[r2SCAN with HSE06's edges] tetragonal HfRu2PdIn2 (#123), partner: GaN(10-10), face: (1 0 1): Schottky barrier for electrons against GaN(10−10) by r2SCAN with HSE06's edges = 1.30 eV, Schottky barrier for holes against GaN(10−10) by r2SCAN with HSE06's edges = 1.90 eV
[r2SCAN with HSE06's edges] cubic Sc6In2B (#225), partner: GaN(10-10), face: (3 1 1): Schottky barrier for electrons against GaN(10−10) by r2SCAN with HSE06's edges = 0.94 eV, Schottky barrier for holes against GaN(10−10) by r2SCAN with HSE06's edges = 2.26 eV
[r2SCAN with HSE06's edges] Ni2BeZn (P4/mmm), partner: GaN(10-10), face: (1 0 3): Schottky barrier for electrons against GaN(10−10) by r2SCAN with HSE06's edges = 1.29 eV, Schottky barrier for holes against GaN(10−10) by r2SCAN with HSE06's edges = 1.90 eV